DFT results

crystal  theory  remark  result
SnSe2 on In2Se3-oct  r2SCAN+rVV10 with HSE06 band edges  this method failed a lab check: barrier for holes  band offset VBM(In$_{2}$Se$_{3}$-oct) − VBM(SnSe$_{2}$) -0.373 eV
In(101) on Al2SiO5(001) (andalusite structure)  r2SCAN+rVV10  this method failed a lab check: a work of adhesion's change between two substrates  work of separation 0.75 J/m²; work of adhesion (capped at twice the metal surface energy) 0.75 J/m²
In(101)/NaCl(001)  r2SCAN+rVV10  this method failed a lab check: a work of adhesion's change between two substrates  work of separation 0.25 J/m²; work of adhesion (capped at twice the metal surface energy) 0.25 J/m²; equilibrium wetting angle θ$_{eq}$ 121 °
C2/m TaAs2(20-1) on P6222 TaGe2(10-10)  r2SCAN+rVV10  -  work of separation 2.19 J/m²; shortest distance across the interface 2.48 angstrom; contact potential difference Φ(TaAs$_{2}$) − Φ(TaGe$_{2}$) 1.30 eV
hexagonal BaAg$_{5}$(11$\bar{2}$1) deposited on cubic BeS(110)  r2SCAN+rVV10  -  shortest distance across the interface 2.59 angstrom; interface dipole barrier -1.30 eV
I4/mcm CoSn2(110) on C2/c Y2SiO5(20-1)  r2SCAN+rVV10  this method failed a lab check: work of separation  work of separation 0.69 J/m²
monolayer GeS on RuO2(110)  r2SCAN+rVV10 with HSE06 band edges  the sheet didn't stay whole; this method failed a lab check: a barrier's change between two contacts, against spectra  n-type SBH 1.541 eV; p-type SBH 0.858 eV
GaGeTe/In2Se3-oct bilayer  r2SCAN+rVV10 with HSE06 band edges  unreliable, as it has next to no gap; this method failed a lab check: barrier for holes  band offset VBM(In$_{2}$Se$_{3}$-oct) − VBM(GaGeTe) -1.011 eV
Sb(0001) on Ga2O3(01−12) (corundum structure)  r2SCAN+rVV10  -  interfacial separation 2.50 angstrom
L12 VRh$_{3}$(100) deposited on orthorhombic Cd$_{2}$GeAs$_{4}$(001)  r2SCAN+rVV10  this method failed a lab check: work of separation  work of separation 2.59 J/m²
Pm-3m LaPd3(100) on I-4 Cu2ZnGeTe4(001)  r2SCAN+rVV10 with HSE06 band edges  this method failed a lab check: a barrier's change between two metals on one substrate  n-type SBH 0.05 eV; p-type SBH 0.34 eV
rhombohedral NaErS$_{2}$(10$\bar{1}$4) deposited on tetragonal Cu$_{2}$ZnSnSe$_{4}$(001)  r2SCAN+rVV10  -  work of separation 0.86 J/m²; shortest distance across the interface 2.29 angstrom; interface dipole barrier -0.83 eV